Simulation summary

Compound & Symmetry & System & Method & DOS within ~0.4 eV of E_F [states/eV per atom] \\
\hline
orthorhombic HfTaW6S12Se4 & Imm2 & at p = 1 GPa & r2SCAN & 0.166 \\